With GGA-PBEsol, we obtain for Cr$_{16}$CoNi [C2/m] a ΔE$_f$ of 0.09 eV/atom.